crystal & symmetry & case & functional & remark & result \\
\hline
In$_{2}$O$_{3}$ in the amorphous phase & - & O atom (neighbours In at 2.09 Å (which has 4 O), In at 2.22 Å (6 O), In at 2.24 Å (6 O), In at 2.45 Å (6 O)), defect-free, quenched sample 7 & r2SCAN ΔSCF & not checked against measurements; a learned potential made the glass & O 1s core-level binding energy shift relative to the O average in the defect-free film 0.10 eV \\
hydroxyl-terminated hexagonal La$_{2}$O$_{3}$(0001) with a surface OH density of 10.0 nm⁻² & - & surface O atom (bonded to 3 La, and to C of the adsorbate; 0.3 Å below the adsorbate-free surface's top heavy atom) beside intact adsorbed acetylacetone (enol), coverage 0.83 per nm² & HSE06 ΔSCF on r2SCAN+rVV10 geometries & its lab check passed, but had no case like this; one of several forms of this termination; the surface is metastable, as it has a lower form; the substrate's O line converged slowly; at best metastable, as a reacted form is lower; a bond of the surface opens; a little less sure, as it converged slowly & O 1s chemical shift referenced to the substrate's own O 1s line 1.91 eV \\
amorphous HfO2 on amorphous In3GaZn2O8 & - & added O atom (bonded to 3 Hf at 2.13 to 2.23 Å; 2.8 Å into the amorphous HfO2 from the interface) at interstitial O (charge 0; 2.8 Å into the amorphous HfO2 from the interface) in a stack & PBEsol ΔSCF on HSE06 geometries & atoms' shifts narrowly missed their lab check; one small model of the interface; includes a wider rearrangement of the stack; atoms move off their sites & O 1s core-level shift with respect to the mean binding energy in the interior of a-HfO$_{2}$ without the defect -0.15 eV; initial-state contribution to the O 1s core-level shift relative to the mean line position inside defect-free amorphous HfO$_{2}$ 0.05 eV; final-state term in ΔE$_{B}$(O 1s), taking the interior mean of the defect-free amorphous HfO$_{2}$ as zero -0.20 eV \\
monoclinic hafnium dioxide & P2$_{1}$/c & lutetium substitutional on hafnium neighboring a vacancy on the oxygen sublattice, charge -1, on the O site with 4 Hf at 2.14 to 2.25 Å, atom: O with 2 Hf at 2.00 to 2.08 Å and 1 Lu at 2.16 Å, 2.2 Å from the defect & r2SCAN ΔSCF & such values missed their lab check & O 1s BE shift referenced to the same crystallographic site in the pristine host -0.58 eV; O 1s core-level binding energy shift relative to the average over O sites in the perfect crystal -0.83 eV; O 1s initial-state CLS vs. the equivalent site in defect-free bulk -0.60 eV; final-state relaxation contribution to the O 1s BE shift from the perfect-lattice value at the same site 0.02 eV \\
gallium(III) phosphide & - & cadmium substitutional on gallium neighboring an oxygen substitutional on phosphorus, charge 0, atom: O with 3 Ga at 2.06 Å and 1 Cd at 2.59 Å, part of the defect & HSE06 ΔSCF on r2SCAN geometries & such values missed their lab check; one k-point can split like atoms by about 0.3 eV & ΔE$_{B}$(O 1s) relative to O_P (q = +1) -0.12 eV \\
amorphous SiO2 with 4.1 OH per nm² & - & O atom (in C2H5OSi; bonded to C and Si) of the adsorbed product of the step O-H* + (O)2Si(OEt)2* → (O)3Si(OEt)* + EtOH (earlier: Si(OEt)4 binds at O-H and loses OEt as EtOH, then the grafted group loses OEt as EtOH to another O-H), coverage 0.69 per nm² & PBEsol ΔSCF on r2SCAN+rVV10 geometries & not checked against measurements; one small patch, and a learned potential made the glass; the surface is metastable, as it has a lower form; the product may have lower forms & O 1s core-level shift relative to O bonded to C and Si in gas-phase TEOS 0.21 eV \\
clean rutile TiO$_{2}$(110) surface & - & O atom (in C5HF6O2; bonded to C, and to Ti of the surface; one of 2 alike) of reacted hexafluoroacetylacetone (enol) (split into C5HF6O2 (on Ti) and H (on O)), coverage 0.87 per nm² & HSE06 ΔSCF on r2SCAN+rVV10 geometries & not checked against measurements; other products may be lower & ΔE$_{B}$(O 1s) vs. O bonded to C in gas-phase Hhfac -1.13 eV \\
α-Al2O3 & R-3c & F on O's site next to La on Al's site, charge +1, atom: O with 3 Al at 1.84 to 1.92 Å and 1 La at 2.47 Å, 2.5 Å from the defect & HSE06 ΔSCF on r2SCAN geometries & such values missed their lab check & O 1s core-electron binding energy shift (ΔCEBE) relative to the pristine lattice -0.03 eV \\
nitrided SiO$_{2}$ on the (0001) and (000-1) faces of 4H-SiC & - & O atom (bonded to 2 Si at 1.59 to 1.61 Å with an angle of 137°; 3.7 Å from the defect's centre; 3.1 Å into the amorphous SiO2 from the interface at the Si face (0001) of 4H-SiC) at a Si dangling bond (backed by three C) with added F (charge 0; at the interface at the Si face (0001) of 4H-SiC) in a stack & r2SCAN ΔSCF on HSE06 geometries & atoms' shifts narrowly missed their lab check; one small model of the interface & O 1s core-level shift with respect to the mean binding energy in the interior of a-SiO$_{2}$ without the defect -0.31 eV \\
amorphous mixed oxide of indium, gallium and zinc in the atomic proportions 1:3:6 & - & O atom (neighbours Ga at 1.81 Å (which has 4 O), Zn at 1.89 Å (4 O), Zn at 1.93 Å (3 O); 3.2 Å from the defect) at an O vacancy holding one H (charge -1; as H on metal; the missing O was bonded to 1 Ga and 3 Zn; nearest metals Zn at 1.7 Å, Ga at 1.8 Å, Zn at 2.1 Å, Zn at 2.1 Å and Ga at 3.4 Å) & LAK ΔSCF on r2SCAN geometries & not checked against measurements; a learned potential made the glass; it may ionize in a larger cell; metals trap two of the electrons, and in HSE06 such forms are almost never as stable as charge +1; without the cell's charged background, about 0.2 eV higher per unit of positive charge & O 1s core-level binding energy shift relative to the O average in the defect-free film -0.44 eV \\
layer of (001)-oriented m-HfO$_{2}$ with an amorphous SiO$_{2}$ underlayer & - & O atom (bonded to 1 H at 0.98 Å and 2 Hf at 2.04 to 2.17 Å; bonded to the added H; 0.7 Å into the monoclinic HfO2 from the interface) at interstitial H (charge +1; 0.2 Å into the monoclinic HfO2 from the interface) in a stack & HSE06 ΔSCF & atoms' shifts narrowly missed their lab check; one small model of the interface & ΔE$_{B}$(O 1s) relative to the same atom in the defect-free system 2.34 eV \\
α-quartz germanium oxide & - & phosphorus substitutional on germanium neighboring a vacancy on the germanium sublattice, charge -1, atom: O with 1 P at 1.47 Å, 1.5 Å from the defect & r2SCAN ΔSCF & such values missed their lab check & O 1s core-electron binding energy shift (ΔCEBE) relative to the pristine lattice -2.02 eV; O 1s initial-state CLS vs. defect-free bulk -2.56 eV; final-state term of the O 1s CLS (referenced to the defect-free bulk) 0.54 eV \\
amorphous InGaZnO$_{4}$ with an amorphous HfO$_{2}$ overlayer & - & O atom (bonded to 1 Ga at 1.80 Å, 1 Hf at 1.98 Å and 1 In at 2.23 Å; 2.2 Å from the defect's centre; 0.8 Å into the amorphous InGaZnO4 from the interface) at an O vacancy (charge +2; 0.9 Å into the amorphous InGaZnO4 from the interface) in a stack & HSE06 ΔSCF & atoms' shifts narrowly missed their lab check; one small model of the interface; includes a wider rearrangement of the stack & ΔE$_{B}$(O 1s) relative to the same atom in the defect-free system 0.35 eV \\
monoclinic zirconium oxide & - & niobium substitutional on zirconium neighboring an yttrium substitutional on zirconium, charge 0, atom: O with 1 Nb at 1.89 Å, 1 Zr at 2.20 Å and 1 Y at 2.24 Å, 1.9 Å from the defect & r2SCAN ΔSCF & such values missed their lab check & O 1s BE shift referenced to the same crystallographic site in the pristine host 0.18 eV; O 1s core-level binding energy shift relative to the average over O sites in the perfect crystal -0.05 eV; O 1s initial-state CLS vs. the equivalent site in defect-free bulk 0.31 eV; final-state relaxation contribution to the O 1s BE shift from the perfect-lattice value at the same site -0.13 eV \\
β-Ga2O3 & C2/m & In on Ga's site next to In on Ga's site, charge 0, on the Ga site with 6 O at 1.94 to 2.07 Å, atom: O with 2 Ga at 1.86 to 2.06 Å and 2 In at 2.16 to 2.20 Å, 2.2 Å from the defect & PBEsol ΔSCF on r2SCAN geometries & such values missed their lab check & O 1s BE shift referenced to the same crystallographic site in the pristine host -0.11 eV; O 1s core-level binding energy shift relative to the average over O sites in the perfect crystal 0.00 eV \\
In-Ga-O in the amorphous phase (In:Ga at. ratio 2:1) & - & O atom (neighbours In at 2.10 Å (which has 5 O), In at 2.11 Å (6 O), In at 2.15 Å (6 O); 3.66 Å from the defect) at interstitial H (charge -1; as H on metal; nearest metals Ga at 1.7 Å, In at 1.9 Å, In at 2.9 Å, In at 3.2 Å and Ga at 3.6 Å) & HSE06 ΔSCF on r2SCAN geometries & not checked against measurements; a learned potential made the glass; usually not the lowest form at this charge; without the cell's charged background, about 0.2 eV higher per unit of positive charge & O 1s core-level binding energy shift relative to the O average in the defect-free film -0.31 eV \\